Computed values

According to HSE06 hybrid DFT, monoclinic CaDyIr₂Al (space group C2) has an atomic volume of 20.1 Å^3/atom.
According to r2SCAN meta-GGA, monoclinic Rb₂AcYTe₃S (space group Pm) has an average electron effective mass of 0.54 m₀.
According to PET-OMat-S (machine-learned potential), monoclinic Ta₂Ru₂NiCo₃ (space group C2/m) has a GH of 110.9 GPa, a polycrystalline Young's modulus (Hill) of 286.8 GPa, a Poisson's ratio (Voigt–Reuss–Hill average) of 0.293, a vL (polycrystal) of 5.476 km/s, a transverse acoustic velocity vT in polycrystalline form of 2.962 km/s and a ΘD (elastic) of 417.2 K.
According to rSCAN, Si2GeS6 (space group Fdd2) (remark: doubtful) has a hole effective mass (harmonic mean over directions) of 1.866 m₀.
At the HSE06 hybrid DFT level, cubic Ca₂CdSi (space group Fm-3m) shows a bulk modulus K of 40 GPa.
According to mBEEF, monoclinic Fe₅Ir (space group C2/m) has a magnetic moment of 2.39 Bohr magnetons per atom.
At the PET-OMAD-S (machine-learned potential) level, MoCuPt (space group I4mm) shows a bulk modulus K of 222 GPa.
At the HSE06 hybrid DFT level, tetragonal Sr₂ZnTe₂F₂ (space group P-4m2) shows a cell parameter a of 4.237 Å, a lattice parameter c of 9.440 Å, a D_calc of 5.229 g/cc and a mean nearest-neighbour distance of 2.581 Å.
According to r2SCAN meta-GGA, NaLiCuPS4 (space group I-4) (+1.6% biaxial strain in the (001) plane, other dimensions held) has a static dielectric constant of 9.0.
According to SevenNet-0 (machine-learned potential), NiIn2 (space group P4/mmm) has a GH of 19.11 GPa, a polycrystalline Young's modulus (Hill) of 53.46 GPa, a C11 of 116.4 GPa, a C12 of 58.30 GPa, a C13 of 76.81 GPa and a C33 of 149.6 GPa.
According to HSE06 hybrid DFT, rhombohedral ordered TiS₁.₇₅Te₀.₂₅ (space group R3m) has a calculated bandgap of 0.44 eV.
At the GGA-PBEsol level, trigonal YGa₄AlN₆ (space group P3m1) shows a hole effective mass (harmonic mean over directions) of 0.640 m₀.
According to HSE06+D3, trigonal Zn₂Ga₂S₅ (space group P-3m1) has an atomic volume of 19.4 Å^3/atom.
At the rVV10 level, rhombohedral Y₂N (space group R-3m) (remark: without LO-TO splitting) shows a highest Γ-point phonon frequency of 360 1/cm.
At the HISS level, cubic CrSe₂ (space group Pa-3) shows a magnetic moment of 0.67 Bohr magnetons per atom.
According to r2SCAN meta-GGA, orthorhombic BeCd₃Te₄ (space group Pmm2) has an atomic volume of 31.7 Å^3/atom.